First-principles data

r2SCAN+U+rVV10 gives NaNi2CoO6 [No. 10] a shear elastic modulus of 43 GPa and a Young's modulus of elasticity of 109 GPa.
r2SCAN predicts that BaPdSnS4 [No. 140] has a shear elastic modulus of 15 GPa and a Young's modulus of elasticity of 40 GPa.
DD-r2SCANH with spin-orbit coupling gives Mg3CdS4 [No. 215] a theoretical bandgap of 4.71 eV.
r2SCAN gives LuZn8Co15S32 [R3m] a ρ_calc of 4.79 g/cc, an energy above the lowest-energy combination of other phases of 66 meV/atom and an atomisation energy per atom of 3.91 eV atom⁻¹.
r2SCAN+U gives PbCo7F16 [No. 97] a ρ_calc of 5.62 g/cc and an energy above the lowest-energy combination of other phases of 78 meV/atom.
r2SCAN predicts that GaRe3N6 [No. 182] has a magnetic moment of 0.00 μB per atom.
r2SCAN gives the (30-2) surface of Ca3La2Te2O12 [No. 14] a surface energy γ of 1.08 J/m².
r2SCAN gives the (0001) surface of Sr3Pd2 [No. 194] a valence band maximum below the vacuum level of 2.32 eV.
r2SCAN+rVV10 gives Mg8MoCd8Sn15As31Se [No. 1] a bulk modulus B of 56 GPa.
r2SCAN+rVV10 predicts that the (310) surface of Mg3CdSe4 [No. 215] (remark: perhaps lowered by a distortion) has a surface energy γ of 0.77 J/m².
r2SCAN gives Nb2VS4 [P21/m] a ρ_calc of 4.52 g/cc, an energy above the lowest-energy combination of other phases of 73 meV/atom, an atomisation energy per atom of 5.48 eV atom⁻¹ and a Fermi-level density of states of 0.51 per eV per atom.
r2SCAN+rVV10 predicts that ZnSeCl [No. 164] has a magnetic moment of 0.00 μB per atom.
r2SCAN predicts that Ni3Pt5 [No. 164] has a ρ_calc of 17.18 g/cc, an energy above the lowest-energy combination of other phases of 41 meV/atom, an atomisation energy per atom of 5.38 eV atom⁻¹ and a Fermi-level density of states of 0.68 per eV per atom.
r2SCAN predicts that Sr3BN3 [No. 123] has a theoretical bandgap of 0.88 eV.
r2SCAN predicts that the (20-21) surface of cobalt monogermanide [No. 189] (nonmagnetic calculation) has a work function of 4.89 eV.
DD-r2SCANH with spin-orbit coupling predicts that lead monoxide [No. 198] has a theoretical bandgap of 3.42 eV. Experiment gives PbO (α-PbO litharge, tetragonal, P4/nmm) a band gap of 1.92 eV.
r2SCAN predicts that Pd3Cu21Ag2Au10 [No. 12] has a bulk modulus B of 155 GPa.
the study of adsorption in HSE06+D4 (starting from r2SCAN's structures) gives the (201) surface of Ni5CuZn2N [No. 123] a ΔE_N* (HSE06+D4) of -0.64 eV, a ΔE_O* (HSE06+D4) of -0.59 eV and an E_ads(N) − E_ads(O) (HSE06+D4) of -0.05 eV.
LDA predicts that Lu15MgTi7SbO40 [No. 1] (compare: mixture) has a volume V calculated within the local density approximation (LDA) of 13.33 Å^3/atom and a formation energy in the local density approximation of -3.548 eV atom⁻¹.
r2SCAN+rVV10 gives the (111) surface of K3BiTe3 [P213] a surface energy γ of 0.34 J/m².
r2SCAN gives Li3As4O12 [No. 12] a volume per atom of 9.9 Å^3/atom.
r2SCAN+rVV10 gives RbIn2Te4 [P-1] a volume per atom of 39.7 Å^3/atom.
RPBE gives the (001) surface of W2GeSi3 [No. 129] (slab: large) a RPBE adsorption energy of C of 2.21 eV, a RPBE adsorption energy of O of 0.70 eV and a carbon adsorption energy minus oxygen adsorption energy calculated with the RPBE functional of 1.51 eV.
r2SCAN+rVV10 predicts that CsTlTe2 [No. 140] has a shear elastic modulus of 10 GPa and a Young's modulus of elasticity of 26 GPa.